DFT results

Crystal; Space group; System; Theory; Remark; Nonradiative hole capture barrier in the Marcus approximation, charge state 0 before capture [eV]
disilicon dinitride oxide; Cmc21, orthorhombic; substitutional Ni impurity at the Si site, net spin 5 μB at charge +1 and 4 μB at charge 0; DD-r2SCAN; "the spin is unsure; such barriers missed their lab check, and real ones can be far lower"; 0.02